Computed values

YGaSe<sub>2</sub> (space group R-3m) was studied in r2SCAN+rVV10, where its electron effective mass equals 0.56 m_0. Within r2SCAN, the 99Ru Mössbauer spectrum of Sc4RuCu3 (space group P4/mmm) is found to have a Ru isomer shift δ (vs. Ru metal) of -0.04 mm/s, a Ru quadrupole interaction eQV_zz of 0.40 mm/s, a V<sub>zz</sub> at the Ru nucleus of 5.19 ×10²¹ V/m² and an EFG asymmetry (Ru) of 0.00. KNi(CO3)2 (space group R-3) was studied in HSE06, where its computed band gap equals 0.0 eV. Ag2Au5Zn5 (space group C2/m) was studied in r2SCAN, where its plasma energy equals 7.23 eV, its RMS Fermi velocity equals 11.1 ×10⁵ m/s, its interconnect figure of merit ρλ equals 10.8 ×10⁻¹⁶ Ω m², its lowest free-carrier plasma energy equals 6.64 eV, its largest principal value of ω<sub>p</sub> equals 7.62 eV and its product of resistivity and electron mean free path along the most favourable axis equals 9.95 ×10⁻¹⁶ Ω m².